Computed values

According to HSE06 hybrid DFT, Ni₃Sn(PO₄)₄ (101̄) (space group Pm, No. 6) (terminated by half a layer of O over NiO, from the bulk band edges) has an ionization potential (IP) of 9.00 eV.
According to HSE06 hybrid DFT, the (100) surface of Ba4In2Te2S5 (space group P4/mbm) (ending in Te over BaS2, from the bulk band edges) has an ionization potential (IP) of 5.35 eV.
At the r2SCAN+rVV10 with HSE06 band edges level, a Ga interstitial (Gaᵢ) in calcium selenogallate (space group I422, No. 97) shows a zero-phonon line energy E_ZPL for capture of an electron by the defect with charge +2 of 2.46 eV, a lattice relaxation energy for electron capture by the +2 charge state of 0.53 eV, a ⟨ħω⟩ (e⁻ capture, initial q = +2) of 17 meV, a S (Huang–Rhys, lower bound) for e⁻ capture at q = +2 of 31.7, a classical barrier for nonradiative electron capture in the +2 charge state of 1.76 eV and an emission peak energy for radiative electron capture in charge state +2 of 1.93 eV.
At the r2SCAN+U level, paired Ba-on-Sr and Sr-on-Ba antisites in ordered Ba₀.₅Sr₀.₅Fe₂O₄ (space group P3̄1m, No. 162) (charge: 0) shows a formation energy of a pair of neighbouring anti-site defects of 0.99 eV.
At the r2SCAN+rVV10 with HSE06 band edges level, a S antisite on the Cd site (SCd) in ordered CdSe₀.₂S₀.₈ (space group R3m, No. 160) (on the 3a site, fractional coordinates 0, 0, 0.8) (remark: further charges may be stable) shows a transition level ε(+1/0) measured from the VBM of 0.38 eV, a donor ionization energy (+1/0) of 1.33 eV, an acceptor ionization energy (0/-1) of 1.33 eV, a transition level ε(0/-1) measured down from the CBM of 0.38 eV, a transition level ε(-1/-2) measured from the VBM of 1.54 eV and a transition level ε(-1/-2) measured down from the CBM of 0.18 eV.
According to HSE06 hybrid DFT, an O vacancy (VO) in hexagonal lanthanum sesquioxide (2d position, fractional coordinates 1/3, 2/3, 0.65) (remark: further charges may be stable) has a ZPL energy for hole capture by the +1 charge state of 3.84 eV, a Franck–Condon shift for hole capture at charge +1 of 1.14 eV, a mean phonon energy of the q → q + 1 hole-capture transition with q = +1 of 38 meV, a lower bound on the electron–phonon coupling strength (Huang–Rhys S) for hole capture at defect charge +1 of 29.7, a classical barrier for nonradiative hole capture in charge state +1 of 1.60 eV and a PL band maximum ħω_max for radiative capture of a VBM hole in charge state +1 of 2.70 eV.
According to HSE06 hybrid DFT, Sn migration by the interstitial mechanism in AlAs (space group F-43m) (zinc-blende, charge 0) has a migration barrier for 3D diffusion of 0.86 eV.
According to r2SCAN with HSE06 band edges, a C atom occupying an O lattice site (CO) in strontium orthogermanate (space group Fddd, No. 70) (remark: further charges may be stable) has a zero-phonon line energy E_ZPL for capture of an electron by the defect with charge +2 of 2.70 eV, a lattice relaxation energy for electron capture by the +2 charge state of 1.51 eV, a ⟨ħω⟩ (e⁻ capture, initial q = +2) of 94 meV, a classical barrier for nonradiative electron capture in the +2 charge state of 0.24 eV, an emission peak energy for radiative electron capture in charge state +2 of 1.20 eV and a luminescence band width at room temperature for capture of an electron by the defect with charge +2 of 0.91 eV.
At the r2SCAN meta-GGA level, ZrAgAl (101̄0) (space group P6̄m2, No. 187) (terminated by half a layer of Ag over Zr) shows a WF of 4.37 eV.
At the HSE06 hybrid DFT level, a Mo–H defect pair (Mo_W–Hᵢ) in tungstenite (tungsten(IV) sulfide) (space group P6₃/mmc, No. 194) shows a net spin magnetic moment m_s at defect charge +1 of 0 μ_B, a net spin magnetic moment m_s at defect charge 0 of 1 μ_B and a net spin magnetic moment m_s at defect charge -1 of 0 μ_B.
According to r2SCAN with HSE06 band edges, a Dy atom occupying an Al lattice site (DyAl) in Rh2O3(II)-type aluminum(III) oxide (in the growth limit that most favours this defect) has a formation energy at the VBM for charge state 0 of 3.01 eV.
According to r2SCAN meta-GGA, Tb₂MgGe₂ (001) (space group P4/mbm, No. 127) (terminated by 2 Tb over MgGe₂) has a WF of 3.50 eV.